Ge2Ta2O7 (space group Cmc21), (110) slab
functional: r²SCAN+rVV10
surface energy: 0.74 J/m²